Calculated properties

NiSi (space group Pnma), interstitial C atom, stablest configuration, C reservoir: diamond | RPBE on rescaled r2SCAN geometries (remark: not checked against measurements) | dissolution energy neglecting zero-point vibrations 2.97 eV